Within PET-OMAD-S (machine-learned potential), neutral interstitial nitrogen in AgAl₂Te₄ (space group #111) (pure-element reservoirs, 28-atom supercell) is found to have a formation energy of 0.73 eV.
A (11-20)-oriented surface of CeGa₂ (space group #191) (6.3 Å thick film) was studied in DFT-PBEsol, where its work function equals 3.90 eV.
Within DFT-r2SCAN, a (100)-oriented surface of TiNi₂Si₂ (space group #129) (3.6 Å thick film) is found to have a surface energy of 1.92 J/m².
TaMo₂Se₂Te₄ (space group #156) was studied in optB88-vdW, where its density of states within about 0.4 eV of the Fermi level equals 0.515 states/eV per atom.
Within r2SCAN+SOC, the (11-20) surface of Ga3Al2P4Sb (space group R3m) (7.9 Å film) is found to have an electron affinity of 4.12 eV.
Substitutional lutetium on the strontium site in SrZnF₄ (space group #15) (on 1 of 4 sublattice sites) was studied in PBEsol+D3 (remark: doubtful: it includes the strain energy of another functional's geometry), where its substitution energy equals 1.02 eV.
Within DFT-PBEsol, a (010)-oriented surface of Mg₃ZnO₄ (space group #8) (4.9 Å thick film) is found to have a surface energy of 1.37 J/m².
A (110)-oriented surface of Mg₅PdCu₄ (space group #123) (6.6 Å thick film) was studied in DFT-r2SCAN, where its surface energy equals 1.12 J/m².
A 2D form of Hf₂TiS₅Se (space group #8) (3-layer stack) was studied in HISS, where its computed smallest direct gap equals 1.676 eV.
CsPS3 (space group Immm) was studied in DFT-HSE06, where its bulk modulus equals 7 GPa.
Within PET-MAD-S 1.6 (machine-learned potential), Li₂TlAsI₆ (space group #148) is found to have a shear modulus (Hill average) of 10.10 GPa, a Young's modulus (Hill average) of 24.14 GPa, an elastic constant C11 of 28.98 GPa, an elastic constant C12 of 7.68 GPa, an elastic constant C13 of 4.36 GPa and an elastic constant C33 of 28.12 GPa.
Substitutional sulfur on the oxygen site (4-fold site) in BaSiP₂O₈ (space group #12) (on 1 of 24 sublattice sites) was studied in DFT-PBEsol, where its substitution energy equals 3.37 eV.
A (10-11)-oriented surface of SrSn₂Ge₂ (space group #164) (10.6 Å thick film) was studied in MS0, where its work function equals 3.89 eV.
A neutral gallium antisite on the calcium site in CaPtGa (space group #187) (cell size N_atoms = 36) was studied in DFT-r2SCAN, where its mean outward shift of the defect site's first shell of neighbours equals -0.269 Å and its largest shift of a host atom equals 0.565 Å.
A (110)-oriented surface of TaRuO₄ (space group #109) (9.6 Å thick film) was studied in DFT-HSE06 (remark: doubtful: it includes the strain energy of another functional's geometry), where its surface energy equals 1.41 J/m².
A neutral Li interstitial in Sr2YAsO6 (space group R-3) (30-atom cell) was studied in DFT-r2SCAN, where its net spin moment of the cell equals 1 μB and its largest spin moment on one atom equals 0.238 μB.
Within r2SCAN+rVV10, Pt2NiCu3 (space group C2/m) is found to have a volume of 12.6 Å³ per atom.
The (10-10) surface of MgRh3In2 (space group P-3m1) (7.7 Å film) was studied in r2SCAN+D3(BJ)-ATM, where its surface energy equals 2.13 J/m².
Substitutional indium on the bismuth site in Zr₂BiAs (space group #194) (on 1 of 8 sublattice sites) was studied in DFT-r2SCAN, where its lattice constant a equals 3.944 Å, its lattice constant c equals 13.70 Å, its mean distance from the doped site to its 6 nearest neighbours equals 3.037 Å and its change in volume per atom equals -0.277 %.
A (0001)-oriented surface of Pt₂AuTe₃ (space group #164) (5.1 Å thick film) was studied in optB88-vdW (remark: doubtful), where its work function equals 5.10 eV.
Ir₂W₂PO₉ (space group #1) (dopants close together) was studied in DFT-PBEsol, where its density of states within about 0.4 eV of the Fermi level equals 0.282 states/eV per atom.
Within HSE06+D3(BJ), a neutral Se vacancy (site 1 of 6) in TaPt3Se6Te2 (space group P3m1) (36-atom cell) is found to have a density of states within about 0.4 eV of the Fermi level of 0.202 states/eV per atom.
Within DFT-HSE06, substitutional cadmium on the indium site in InAl₄P₃Sb₂ (space group #160) (on 1 of 4 sublattice sites) is found to have a computed widest gap near the Fermi level of 0.950 eV and a computed gap between filled and empty levels of 0.000 eV.
A (100)-oriented surface of Sc₂Se₂Te (space group #71) (7.8 Å thick film) was studied in PET-OMAD-S (machine-learned potential), where its surface energy equals 0.81 J/m².
Neutral interstitial indium in BaAu₂In (space group #166) (pure-element reservoirs, 32-atom supercell) was studied in DFT-HSE06 (remark: doubtful: it includes the strain energy of another functional's geometry), where its formation energy equals 0.64 eV.
Ag₂ZnSnS₂Te₂ (space group #42) was studied in DFT-r2SCAN, where its lattice constant a equals 8.092 Å, its lattice constant b equals 8.621 Å and its lattice constant c equals 12.51 Å.
Within PET-OMat-S+D3(BJ) (machine-learned potential), a (001)-oriented surface of yttrium pentaphosphide (space group #11) (5.2 Å thick film) is found to have a surface energy of 1.18 J/m².
Within DFT-HSE06, the neutral chlorine vacancy (5-fold site) in Rb₂TaSCl₅ (space group #107) (pure-element reservoirs, 36-atom supercell) (remark: doubtful: it includes the strain energy of another functional's geometry) is found to have a formation energy of 2.51 eV.
Within r2SCAN+D3(BJ)+SOC, a neutral silicon antisite on the rhodium site in SrRh₄Si₃ (space group #123) (pure-element reservoirs, 32-atom supercell) (remark: doubtful: it includes the strain energy of another functional's geometry) is found to have a formation energy of 1.52 eV.
TaMo5Mn2Ru4 (space group I4mm) was studied in DFT-HSE06 (remark: doubtful: it includes the strain energy of another functional's geometry), where its energy of mixing from Ta3MnRu2 and Mo3MnRu2 in the P4/mmm structure equals 265.0 meV/atom.
Within DFT-r2SCAN, substitutional zirconium on the titanium site in L12 TiRh₃ (12.5% Zr doping) is found to have a lattice constant a of 3.835 Å, a mean distance from the doped site to its 12 nearest neighbours of 2.757 Å and a change in volume per atom of 1.133 %.
Within DFT-r2SCAN, a neutral B interstitial in La2Zn4SnGe3 (space group P-4m2) (30-atom cell) is found to have a largest shift of a host atom of 0.926 Å.